Q: What does transition-state theory on HSE06-D3(BJ)//r²SCAN+rVV10 with a ωB97M-V cluster correction give for the etch step (*Ge)(*GeH)2Ge• + CF4(g) → (*Ge)(*GeH)2GeF + CF3(g) (the dangling bond taking F from CF4) on slab of Ge(110) whose top-layer atoms are each capped with one H (supercell cross-section 1.36 nm²) (remark: r2SCAN+rVV10 missed its lab check on barriers; semilocal DFT tends to lower or remove radicals' barriers)?
A: The log10(r/s⁻¹) for barrier crossing per vacant site from the gas at 1 Torr and 25 °C is -27.4, the log10(r/s⁻¹) for barrier crossing per vacant site from the gas at 1 Torr and 250 °C is -14.1, the log10(r/s⁻¹) for barrier crossing per vacant site from the gas at 1 Torr and 600 °C is -6.8 and the log₁₀ of the surface reaction rate constant k (s⁻¹) from the adsorbed state at 25 °C is -19.0.

Task: estimate the transition-state theory on rev-vdW-DF2//r²SCAN+rVV10 result for the etch step (*O)2SiF2 + Cl(g) → (*O)SiClF2 + *O• (Cl• breaking the Si-O back bond, from the Si side; once the site has reacted with 1 HF) on α-cristobalite SiO2(101) with 4.9 F per nm² (1.63 nm² cell) (remark: r2SCAN+rVV10 missed its lab check on barriers; semilocal DFT tends to lower or remove radicals' barriers; without the halogen atom's spin-orbit coupling).
Answer: log10(rate/s⁻¹) per free site, from the gas at 1 Torr and 25 °C -13.0, log10(rate/s⁻¹) per free site, from the gas at 1 Torr and 250 °C -5.5 and log10(rate/s⁻¹) per free site, from the gas at 1 Torr and 600 °C -1.5

Q: What does transition-state theory on RPBE//r²SCAN+rVV10 give for the etch step H2O2(g) → H2O (near the surface, with no covalent bond to it) + O (on the site's neighbour Si and the site's own Si), with the surface's Si-Si (the named bond) parted (the first reaction of H2O2 near the Si-Si back bond of (*Si)2(*SiH)Si(OH)) on silicon (100) surface in the 2×1 reconstruction with one hydrogen atom at each end of every dimer (supercell cross-section 1.18 nm²) (remark: r2SCAN+rVV10 missed its lab check on barriers; a lower path may exist; another bond may react more easily)?
A: The log10(r/s⁻¹) for barrier crossing per vacant site from the gas at 1 Torr and 25 °C is -14.0, the log10(r/s⁻¹) for barrier crossing per vacant site from the gas at 1 Torr and 250 °C is -7.3 and the log10(r/s⁻¹) for barrier crossing per vacant site from the gas at 1 Torr and 600 °C is -3.6.

Task: estimate the transition-state theory on RPBE//r²SCAN+rVV10 result for the etch step (*N)2SiF2 + H(g) → (*N)SiF2• + *NH (H• breaking the Si-N back bond, from the N side; once the site has reacted with 1 HF) on amorphous Si3N4 with 4.3 × 10¹⁴ F/cm² and 4.3 × 10¹⁴ NH/cm² (1.16 nm² cell, site where one silicon atom initially has bonds of 1.58 and 1.58 Å to fluorine and 1.72 and 1.74 Å to nitrogen and loses the 1.74 Å bond) (remark: r2SCAN+rVV10 missed its lab check on barriers; a lower path may exist; its edge-sharing tetrahedra may be unusually reactive; one patch of a glass that a learned potential made; one site of one small amorphous model; semilocal DFT tends to lower or remove radicals' barriers; the surface is metastable, as it has a lower form).
Answer: log10(r/s⁻¹) for barrier crossing per vacant site from the gas at 1 Torr and 25 °C -15.7, log10(r/s⁻¹) for barrier crossing per vacant site from the gas at 1 Torr and 250 °C -6.8 and log10(r/s⁻¹) for barrier crossing per vacant site from the gas at 1 Torr and 600 °C -2.1